{"compound": "orthorhombic MoW", "space_group": "Cmmm", "system": "+0.5% [001] uniaxial strain", "method": "DFT-LDA", "computed E_gap [eV]": 0.00}